Simulation summary

[GGA-PBE] Cr₆RuRhN₂ (P4/mmm, no. 123): cell volume per atom = 11 Å³ per atom